DFT results

BAs (F-43m), anti-phase boundary on the (110) plane, after sliding sideways from the ideal structure, with 2×10²⁰ free holes per cm³
functional: r2SCAN
remark: not checked against measurements
planar fault energy: 311 mJ/m²